DFT results

At the r²SCAN level, the (10-12) surface of Sr6Ca2ScO9 (P-31m) shows a surface energy σ of 0.68 J m⁻².

According to r²SCAN, silver indium disulfide (R3m) has a modulus of rigidity (G) of 18 GPa and an E of 49 GPa.

According to r2SCAN, with independent particles, BiMg3N (P6_3/mmc) has a thin-film extinction coefficient (k) at λ = 365 nm of 2.61 and a film RI at 365 nm of 3.42.

According to r2SCAN+rVV10 with independent particles and HSE06's gap, at long wavelengths, β-strontium hafnium sulfide (gap: HSE06, wavelength: 248, thickness: 500) has a static refractive index in the independent-particle approximation of 2.67 and a static birefringence Δn (IPA) of 0.043.

According to r2SCAN+U, Cu2BiO4 (I4_1/a) has a modulus of rigidity (G) of 49 GPa and an E of 133 GPa.

At the r²SCAN level, Ti3B2C2 (R-3m) shows an electrical resistivity due to phonon scattering at 300 K in the direction of highest conductivity, calculated with r²SCAN of 8.93 μΩ cm, a resistivity anisotropy ρ_max/ρ_min (r2SCAN) of 1.04, a Ziman resistivity ρe-ph at T = 77 K (r²SCAN) of 0.26 μΩ cm, a temperature coefficient of the phonon-limited resistivity at 300 K in r2SCAN of 0.558 % per K, a Drude momentum relaxation time at T = 300 K calculated with r²SCAN of 36.6 fs and a ħω_p (r²SCAN) of 3.82 eV.

At the GGA-PBEsol level, V12GaO6 (R-3) shows a bulk modulus K of 242 GPa.

According to HSE06, InZn2AgSe4 (I-4) has a frequency of the highest optical mode at Γ calculated with the HSE06 hybrid functional, neglecting LO–TO splitting of 212 1/cm, an IR intensity of the strongest mode (HSE06) of 505 km/mol per formula unit, a HSE06 total integrated infrared absorption intensity per unit volume of 6.54 km/mol per Å³, a strongest IR line intensity normalized to the sum of all IR intensities, calculated with HSE06 of 38 % and a strongest IR-active phonon frequency from the HSE06 hybrid functional of 198 1/cm.

At the r²SCAN level, Mn2NiSe4 (Fd-3m) shows a modulus of rigidity (G) of 27 GPa and an E of 72 GPa.

According to r²SCAN, the (120) surface of CdSnO3 (Pnma) has a surface energy σ of 1.42 J m⁻².

At the HSE06+D3 level, RbLiHgTe2 (Pnma) shows a calculated minimum direct band gap of 1.54 eV, a calculated Eg^SOC of 1.26 eV, a mass per unit volume of 6.14 g cm⁻³ and an E_hull (compound itself excluded from the hull) of 34 meV/atom.

According to r²SCAN, Nb2MgCu4Te8 (C222) has a formation energy from the elements of -0.41 eV atom⁻¹.